Computed values

Si etch reaction in which HF(aq) and H<sub>3</sub>O⁺(aq) cleave the Si-Si bond of the model cluster SiH<sub>2</sub>(OH)-SiH<sub>3</sub>, 3 additional explicit water molecules, 1 M preassociated etchant, associative pathway | ωB97M-V/SMD//B3LYP-D4 (remark: this method missed its lab check) | Gibbs free energy barrier at 25 °C (largest rise from the reactants or any preceding minimum) 105.4 kJ/mol | lg(k/s⁻¹) per bond from Eyring theory at 25 °C and c(preassociated etchant) = 1 mol/L -5.7
HBr adsorbed on bare Si(111), with adatoms and rest atoms (2×2), coverage 0.65 per nm², reacted: split into Br (on Si) and H (on Si), 1 Br-H bond opened | HSE06-D3//r2SCAN+rVV10 (remark: the same calculation in r2SCAN+rVV10 missed its lab check; other products may be lower) | adsorption energy with surface reaction, referenced to the gas-phase molecule (exothermic negative) -2.81 eV
reaction cyclo[CCCHCHCH]* → CHCHCCCH* on Co/Si-terminated CoSi(100) precovered with 16.2 Si per nm², supercell area of 1.17 nm² | RPBE//rev-vdW-DF2 (remark: the surface itself rearranges; the layer rearranges into a lower form than its reference; the barrier may be far too high, as the path may not begin at the reactant's lowest pose; the layer is metastable) | forward activation barrier from the adsorbed reactant 2.67 eV
In-Ga-Zn oxide (amorphous, 3:2:1 metal atomic ratio), In atom (neighbours O at 2.09, 2.12, 2.15, 2.24, 2.28 and 2.30 Å; nearest metal Ga at 3.01 Å), melt-quench model no. 4, without defects | r²SCAN (remark: not checked against measurements; a learned potential made the glass) | In 1s BE shift (initial state only) vs. mean In BE of the defect-free film -0.19 eV
migration of germanium in the plane of the coincidence interface between Cu(111) and the N-terminated (111) face of TiN, 4:3 heterointerface supercell, azimuthal angle 30°, misfit strain of -2.4% and -2.4% accommodated in TiN | RPBE (remark: the same calculation in r2SCAN missed its lab check; an idealized interface) | activation energy for migration of the Ge–vacancy pair on Cu sites along [-101] 0.82 eV | activation energy for migration of the Ge–vacancy pair on Cu sites along [1-21] 0.82 eV
clean cobalt (0001) surface, ordered monolayer of the phosphonic acid C18H39O3P (R-PO(OH)2 → RPO3* + H2, R = octadecyl), 4.76 molecules/nm², 1 per cell | r2SCAN+rVV10 on rev-vdW-DF2 geometries (remark: not checked against measurements) | reaction energy per molecule relative to the uncoated surface and gas-phase molecules (negative = favorable) -3.40 eV | WF of the uncoated surface 5.11 eV
α-cristobalite SiO<sub>2</sub>(101) slab bearing 4.9 single silanols (≡Si-OH) per square nanometer of surface, band of the rock of CH3 bonded to Si (mixed with the antisymmetric Si-C stretch of CH3 bonded to Si; the 2nd highest in wavenumber of 3 such; 2 modes per cell) at the reacting site before the step O-SiMe3* + ZrCl4 → O-ZrCl3* + SiMe3Cl (earlier: SiMe3(NMe2) binds at O-H and loses NMe2 as HNMe2), 1.6 nm² surface cell | GGA-PBEsol (remark: not checked against measurements) | per-cell infrared absorption intensity for light polarized normal to the surface 0.2 km/mol
Si<sub>3</sub>H<sub>8</sub>* → SiH<sub>3</sub>SiH<sub>2</sub>SiH<sub>2</sub>* + H* on CsCl-type RuSi(110), Ru/Si termination, 2.1 C(CH2)3 per nm² precoverage, 0.97 nm² cell, tmm: trimethylenemethane | r2SCAN+rVV10//rev-vdW-DF2 (remark: not checked against measurements; an adsorbate has partly split; it may split as it lands; the surface itself rearranges) | ΔE of reaction with adsorbates at infinite separation -0.15 eV
beta-Ga2O3 (C2/m), Pb on Ga's site, charge 0, spin 1/2, on the Ga site with 6 O at a mean 2.00 Å, about Cs symmetry, nucleus: O with 3 Ga at 1.86 to 2.07 Å and 1 Pb at 2.34 Å, 2.34 Å from the atom with the most spin, mean of 2 alike | HSE (remark: this charge is never the stable one) | ¹⁷O isotropic hyperfine coupling constant -52.7 MHz | A<sub>dip</sub>(¹⁷O) (A∥ = A<sub>iso</sub> + 2A_dip) -11.4 MHz | ¹⁷O C<sub>Q</sub> -2.65 MHz | EFG asymmetry (V<sub>xx</sub> − V<sub>yy</sub>)/V<sub>zz</sub> 0.70 | spin density integrated over the atom's Voronoi cell 0.070 electrons | spin-up minus spin-down s occupation in the atom's PAW sphere 0.006 electrons
conversion of one adsorbed N<sub>2</sub>H<sub>4</sub> to 2 adsorbed NH<sub>2</sub> species on the iridium (111) surface precovered by CH<sub>2</sub>CHCH<sub>2</sub> at an areal density of 2.9 per nm², supercell area of 1.03 nm² | harmonic transition-state theory on optB88-vdW//rev-vdW-DF2 (remark: the same calculation in rev-vdW-DF2 missed its lab check on clean surfaces' barriers; the layer rearranges into a higher form than its reference, and a lower one may exist; any barrier to entering the layer is left out) | log10 of the reactive sticking probability at 300 °C, assuming no blocking by the layer 0.0
SiH<sub>2</sub>Cl<sub>2</sub>(ads) → SiH<sub>2</sub>Cl(ads) + Cl(ads) on Mo<sub>3</sub>Si(110) (Si termination, Si precoverage 8.9 nm⁻²), supercell area of 1.35 nm² | rev-vdW-DF2 (remark: not checked against measurements) | ΔE of reaction with adsorbates at infinite separation -0.89 eV
InP (F-43m) with a substitutional scandium concentration of 1.2×10²¹ cm⁻³ (6.25% of the indium sublattice), periodically repeated neutral impurity, at the pure host's r2SCAN+rVV10 lattice constants, SOC not included | TASK on r2SCAN geometries (remark: not checked against measurements) | electron–dopant coupling strength (RMS matrix element × cell volume, Δk = 1.07 Å⁻¹, 0.81 eV from the CB edge) 76 eV Å³
rutile titanium dioxide, vanadium replacing titanium, total magnetic moment 1 μB for q = 0 and 2 μB for q = -1 | DD-r2SCAN (remark: depends on the cell's size; from an extrapolated curve; such barriers missed their lab check, and real ones can be far lower) | height of the crossing point above the initial-state minimum in the configuration coordinate diagram, electron capture at q = 0 0.01 eV
[MoO(C<sub>3</sub>H<sub>2</sub>O<sub>4</sub>)(OH)(H<sub>2</sub>O)<sub>2</sub>] dissolved in water, distorted octahedral, doublet, ligand bound by 2 carboxyl O; ligand, in any protonation state: malonate | ωB97M-V/SMD//B3LYP-D4 with no outer waters | net spin population (α − β) on Mo 0.98
F_O defect in a-In-Ga-O (In/Ga = 3/1), O site originally coordinated by three In atoms at 2.06, 2.07 and 2.10 Å | r²SCAN (remark: a learned potential made the glass; not checked against measurements; one site in one model) | Fermi level, counted upwards from the conduction band minimum, at which the ion takes two electrons and parts into a neutral O vacancy and a distant ion (charge +1) 1.17 eV
bare monoclinic ZrO2(-111), gain peak (mostly the rock of CH3 bonded to N; the 2nd highest in wavenumber of 3 such) in the infrared difference spectrum (after less before, reacting groups only, field normal to the surface, 20 cm-1 line width) of the step SiMe3(NMe2) → SiMe3* + NMe2*, 1.3 nm² cell | r2SCAN+rVV10 (remark: not checked against measurements; the product may have lower forms) | IR intensity gained per cell (single-line equivalent at equal height) 4.1 km/mol
Si<sub>2</sub>H<sub>6</sub>* + Br* -> SiH<sub>3</sub>SiH<sub>2</sub>* + HBr* on Mo/Si-terminated tetragonal MoSi<sub>2</sub> (110) | r2SCAN+rVV10//rev-vdW-DF2 (remark: not checked against measurements; an adsorbate has partly split) | ΔE of reaction with adsorbates at infinite separation 0.93 eV
NH<sub>2</sub>/NH<sub>3</sub>-terminated GaN(0001) (3:1, one ligand on every top Ga) after HCl adsorption at 7.6 nm⁻², reaction HCl(g) → HCl(surface, split or whole), 1.05 nm² supercell | rev-vdW-DF2//r2SCAN+rVV10 (remark: not checked against measurements; a rebuilt layer, which a real surface needn't reach; the polar slab has an unscreened field) | average reaction energy from zero to this coverage -1.41 eV | ΔE<sub>r</sub> averaged over the coverage interval starting at 5.7 nm⁻² and ending at this coverage -1.15 eV
TiSi<sub>2</sub> (titanium disilicide) (Cmcm), interstitial argon (Ar<sub>i</sub>) diffusion, path involves Si kick-out, forming Ar_Si | r2SCAN+rVV10 on rescaled r2SCAN geometries (remark: not checked against measurements; the lowest interstitial has a host atom off its site, which may take a high barrier to reach; the small cell strains the interstitial, raising its energy; the small cell strains the saddle, raising its energy; one hop wasn't confirmed by a DFT saddle, so a barrier may be higher; a lower path may have been missed; reaching this path from the most stable site may cost more) | [001] migration barrier ΔE<sub>mig</sub> without zero-point vibrational energy (ZPVE) 0.93 eV | migration energy E<sub>m</sub> along [001] including r2SCAN ZPE 0.91 eV
(01-12)-oriented InF<sub>3</sub> surface, ligand transfer F* + Ga(CH3)3 → CH3* + GaF(CH3)2, which hands CH3 to a top In atom (originally bonded to 6 F), 1.17 nm² supercell | ωB97M-V//r2SCAN+rVV10 (remark: r2SCAN+rVV10 missed its lab check on barriers; a higher saddle may lie on the way; a ligand has nearly transferred in the adsorbed state; a more strongly bound state lies off this path; the barrier may be largely the molecule's release from another site; the saddle may be that of another motion) | maximum energy climb along the path through desorption, from any state to a later one 1.56 eV
cubic gallium arsenide, zinc–vacancy complex (ZnGa–VAs), charge -1, spin 1/2, about Cs symmetry, nucleus: As with 4 Ga at 2.44 to 2.49 Å, 2.49 Å from the atom with the most spin, mean of 2 alike | DD-PBE0 on HSE06 geometries (remark: this charge is never the stable one) | arsenic-75 quadrupolar coupling constant C<sub>Q</sub> 26.9 MHz | spin density integrated over the atom's Voronoi cell 0.058 electrons
B_Si with additional H near the SiO<sub>2</sub>/Si(001) interface of model 2, 2.8 Å from interface 1 on the Si side | HSE (remark: one site in one model) | spin-only total magnetic moment of the supercell, charge state -1 1 μ_B | largest atomic Hirshfeld spin population, on Si, charge state -1 0.45 μ_B
bare Ta(110) surface, surface Ta atom (bonded to 10 Ta, and to 3 C and Ru of the adsorbate; 0.1 Å above the adsorbate-free surface's top heavy atom) beside reacted Ru(EtCp)2 (split into C14H17Ru (on Ta) and H (on Ta)), θ = 0.81 nm⁻² | r2SCAN+rVV10 (remark: other products may be lower) | shortest Ta-Ta bond distance 2.80 Å | maximum Ta–Ta bond length 3.41 Å | distance from Ta to the nearest C atom of the adsorbate 2.29 Å | longest surface–adsorbate Ta–C bond 2.39 Å | distance from surface Ta to the bonded Ru atom of the adsorbate 2.99 Å
ruthenium interstitial in amorphous SiBCN with 8% hydrogen, q = +1 e, averaged over the simulation cells | PBEsol on r2SCAN geometries (remark: not checked against measurements; the glass is a bond-switching model; the guest binds to a flaw of the glass in some cells; a lower path may be missing; charge or spin leaves the guest in some cells; an electronic state is unsure) | E<sub>m</sub> for migration 10 Å away from the lowest-energy site 2.92 eV
diamond-cubic Ge (Fd-3m), Sb on Ge's site next to Sn on Ge's site, at the measured lattice, charge +1, atom: Sn with 3 Ge at 2.58 Å and 1 Sb at 2.76 Å, part of the defect | r²SCAN | net Bader charge on Sn in the ground state 0.32 e
reactant complex (RC) of the oxidative addition Ru(CO)<sub>3</sub>(g) + HF(g) → RuHF(CO)<sub>3</sub>(g), singlet state | PW6B95-D3(BJ)//ωB97X-D3(BJ) (remark: not checked against measurements) | 298 K enthalpy referenced to the isolated reactants -47.0 kJ/mol
bare zinc-blende ZnS(110), Mo atom (bonded to 2 O and 2 Cl, and to S of the surface) of intact adsorbed MoO2Cl2, θ = 0.82 nm⁻² | r2SCAN on r2SCAN+rVV10 geometries (remark: less sure, as electrons probably drifted into a level that the hole pulls down) | Bader charge of Mo with the core hole (hole charge included) 2.04 e | adsorbate Bader electron gain in the core-hole state (overstates charge transfer) 0.72
breaking of the Si-N bond by H<sub>2</sub>F<sub>3</sub>⁻(aq) in SiN_x modeled as the cluster Si(NHSiH<sub>3</sub>)(NH<sub>2</sub>)<sub>2</sub>-NH<sub>2</sub>, extra explicit waters: 3, etchant: 1 M, mechanism: associative | PBE0-D3(BJ)/SMD//B3LYP-D4 (remark: this method missed its lab check; ωB97M-V's Si-N barriers are far below those from measured etch rates) | Gibbs free energy barrier at 25 °C (largest rise from the reactants or any preceding minimum) 29.4 kJ/mol | log10 k (Eyring, per bond, k in s⁻¹, 25 °C, 1 M etchant) 7.6
MgO (magnesium oxide) (Fm-3m), gold replacing magnesium (AuMg), in the q = +3 charge state | r²SCAN (remark: such values missed their lab check, which had only other elements; the frozen core may make Mg's shifts 10 to 20% too large) | initial-state Mg 2p BE shift vs. the perfect crystal (avg. of 9 atoms, 3.1 Å from defect center) 1.24 eV
amorphous In-Ga-Zn oxide (In:Ga:Zn = 1:1:2), O atom (bonded to 1 In, 1 Ga and 2 Zn; to 1 In, 1 Ga and 1 Zn without the defect; 2.58 Å from the defect) at an O vacancy holding one H (charge -1; as H on metal; the missing O was bonded to 1 Ga and 2 Zn; nearest metals Zn at 1.6 Å, Ga at 1.7 Å, Zn at 2.1 Å, Zn at 3.2 Å and Ga at 3.3 Å) | r²SCAN (remark: such values missed their lab check; a learned potential made the glass; it may ionize in a larger cell; metals trap two of the electrons, and in HSE06 such forms are almost never as stable as charge +1; the sign means little, as η is near 1) | ¹⁷O NMR quadrupolar coupling parameter C_Q -3.15 MHz | electric-field-gradient (EFG) asymmetry η 0.94
Al-substituting Ge at the [001] symmetric tilt Σ5 (310) grain boundary in CsCl-type RhAl, 0.84 nm² per solute atom | GGA-PBEsol (remark: not checked against measurements) | segregation energy at the most stable site, relative to a substitutional site in bulk RhAl (negative = favorable segregation) -0.68 eV
zinc-blende cadmium telluride (F-43m), germanium replacing cadmium (GeCd), lowest-energy configuration for each charge state | r²SCAN (remark: not checked against measurements) | one third of the trace of the isotropic elastic dipole tensor, Tr(P)/3, in the +1 charge state with the Fermi energy at the valence-band edge (positive if the defect expands the lattice) 0.9 eV